First-principles data

Crystal & Symmetry & Case & Functional & Remark & Result \\
\hline
ZnBeO2 & I-42d & - & HSEsol & - & calculated band gap 4.64 eV \\
BaCu2Se2 & Pnma & (111) surface plane & r²SCAN & - & surface energy per unit area 0.53 J/m2 \\
LaBiO4 & C2/c & - & r²SCAN & - & κL along a at 300 K (BTE, r2SCAN) 5.39 W/m-K; lattice contribution to the thermal conductivity along b at 300 K (Boltzmann transport, r2SCAN meta-GGA) 3.71 W/m-K; lattice thermal conductivity along the c axis at 300 K (BTE, r2SCAN) 4.76 W/m-K; cutoff MFP giving half of the total lattice thermal conductivity at 300 K by the BTE with the r2SCAN meta-GGA 28.5 nm; κL (avg., isotopically pure, 300 K, r2SCAN-BTE) 4.36 W/m-K; four-phonon (4ph) share of scattering among the phonons responsible for heat transport at 300 K from the Peierls–Boltzmann equation in r2SCAN 5.0 % \\
lithium calcium silicate (Li2CaSiO4) & I-42m & - & r2SCAN+rVV10 & - & elastic shear modulus 63 GPa; Young's modulus (Y) 158 GPa \\
sodium tetrafluoroaluminate (NaAlF4) & Cmcm & - & r2SCAN+rVV10 & - & density 3.00 g/cm³; E_hull (compound itself excluded from the hull) 7 meV/atom; cohesive energy 5.04 eV per atom \\
Sc5SeS4 & R-3m & - & r²SCAN & - & bulk modulus K 102 GPa \\
ScPdBC & P4/nmm & - & r²SCAN & - & imaginary part of the interband dielectric function averaged over 800–2500 nm 23.8; average C_abs/V of a small sphere in water (λ = 700–1350 nm) 8.0 μm² per μm³; average C_abs/V of a small sphere in water (λ = 400–700 nm) 11.9 μm² per μm³ \\
CaTi2N3 & P-3m1 & - & r²SCAN & - & calculated band gap 0.00 eV \\
Dy5Ru2Te2 & Cmcm & - & HSE06 & 4f levels left out & calculated band gap 0.00 eV \\
wolframite-type nickel(II) tungstate & - & - & PBEsol with ACBN0's U's & - & mean ACBN0 U_p of the most electronegative anion 6.3 eV \\
HgCrTeO6 & C2/c & - & r²SCAN & - & V/N 13.0 Å³ per atom \\
Sc2GeTe4 & C2/m & - & HSE06 & - & calculated minimum direct band gap 1.24 eV \\
rock-salt lead(II) telluride & - & carriers: electrons & HSE06 with spin-orbit coupling where it matters, at 300 K & - & conduction-band DOS effective mass from HSE06 0.14 mₑ \\
BaGd2S4 & Pnma & - & r²SCAN & - & V/N 26.4 Å³ per atom \\
Ga2AlTe3 & C2/m & - & strained cells' levels (r2SCAN, without spin-orbit coupling) & - & hole deformation potential 1.8 eV \\
Bi5O2S5 & C2/m & (001) surface & r²SCAN & - & surface energy per unit area 0.19 J/m2 \\
RbLa2CuS4 & Cmcm & - & r²SCAN & - & V/N 26.5 Å³ per atom \\
K4BeAs2 & R-3m & - & an optimally tuned hybrid (PBE-based, with a spin-orbit correction) & - & calculated difference between the minimum direct gap and the fundamental gap with the optimally tuned hybrid functional 0.00 eV \\
Li5Ti2V3O10 & P-1 & - & r2SCAN+U & - & density 4.07 g/cm³; E_hull (compound itself excluded from the hull) 3 meV/atom \\
Y2RuGa4Si2 & I4/mmm & - & r²SCAN & - & intraband plasma energy at the r2SCAN level 3.97 eV; electrical resistivity of a square nanowire 8 nm wide at 300 K (r2SCAN) 51.4 μΩ cm; Ziman resistivity ρe-ph at T = 77 K (r²SCAN) 6.84 μΩ cm; Drude momentum relaxation time at T = 300 K calculated with r²SCAN 7.3 fs; phonon-limited temperature coefficient of resistivity α (300 K) 0.362 % per K; resistivity anisotropy ρ_max/ρ_min (r2SCAN) 1.82 \\
ThIr2Ge2 & P4/nmm & - & Eliashberg theory (on r2SCAN's linear response, with PBEsol's spin-orbit correction) & - & intrinsic coherence length ξ0 (r²SCAN, SOC-corrected where applicable) 131 nm; λ⟨ω²⟩ (r2SCAN, with any SOC correction) 126 meV²; r2SCAN logarithmically averaged phonon energy ħω_log, with the spin-orbit coupling correction if any 11.0 meV \\
BaAgIn4 & Cmcm & - & r²SCAN & - & electrical resistivity of a square nanowire 8 nm wide at 300 K (r2SCAN, with any SOC correction) 52.7 μΩ cm; Drude scattering time τ at 300 K 6.69 fs; Ziman resistivity ρe-ph at T = 77 K (r²SCAN plus SOC correction, if any) 8.98 μΩ cm; intraband plasma energy at the r2SCAN level 4.35 eV; d ln ρe-ph/dT at T = 300 K (r2SCAN, SOC-corrected where applicable) 0.338 % per K; ratio of worst-direction to best-direction resistivity in r2SCAN, after any SOC correction 1.43 \\
ScTi2N2 & R-3m & spin-orbit: if heavy & isotropic Eliashberg theory in r2SCAN & - & Tc (isotropic Migdal–Eliashberg) 0.4 K \\
Pd2Ga & Pnma & (100) surface plane & r²SCAN & - & surface energy per unit area 1.51 J/m2 \\
Sc2MgGa2 & P4/mbm & - & r²SCAN & - & clean-limit λL (r2SCAN, SOC-corrected where applicable) 67 nm; intrinsic coherence length ξ0 (r²SCAN, SOC-corrected where applicable) 978 nm; λ⟨ω²⟩ (r2SCAN, with any SOC correction) 164 meV²; r2SCAN logarithmically averaged phonon energy ħω_log, with the spin-orbit coupling correction if any 17.6 meV; defect-free depairing current density jdp 2.3 MA/cm² \\
Zr2V3Fe & R-3m & - & r²SCAN & - & V/N 16.1 Å³ per atom \\
ZnIn2SnP4 & I-4 & - & HSE06 & - & HSE06 maximum zone-center phonon frequency without the non-analytical term correction 357 1/cm; band strength A of the most intense infrared absorption with the HSE06 hybrid functional 1574 km/mol per formula unit; total IR intensity per unit volume (HSE06) 14.64 km/mol per Å³; HSE06-calculated ratio of the strongest infrared line's strength to the summed strength of all lines 56 %; frequency ω of the mode with the highest IR intensity at the HSE06 level 308 1/cm \\
CdGa9Sb9Se & R3m & - & HSE06+D3 & - & net magnetization 0.00 μB/atom \\
Zr3C2 & R-3m & - & r2SCAN+rVV10 & - & largest site-resolved magnetic moment 0.09 μ_B; spontaneous magnetization 0.00 T; spin polarization ratio at the Fermi energy (absolute value) 0.00 %; energy by which FM order is favored over the best competing order -12 meV per magnetic atom \\
chalcopyrite magnesium silicon arsenide & I-42d & - & derived from AMSET without the carriers' screening of phonons (r2SCAN's bands fitted to HSE06's, with spin-orbit coupling), and from the phonons' Boltzmann equation (r2SCAN+rVV10) & - & ZT_max (n-type, T = 900 K, κph scaled from 300 K) 0.261 \\
Ti5VC5 & C2/m & - & r²SCAN & - & ξ0 (clean limit, r2SCAN) 911 nm; r2SCAN London penetration depth λL in the clean limit 71 nm; r2SCAN-calculated λ × mean-squared phonon energy 974 meV²; Allen-Dynes logarithmic average frequency ωln calculated with the r2SCAN functional 40.4 meV \\
Pd6Se & Pnma & - & r²SCAN & - & width of the photon-energy range with indefinite permittivity 0.00 eV; chroma C* 1; L* 80; a* 0.00; b* (yellowness/blueness) 1; minimum plasma frequency over polarization directions 1.89 eV \\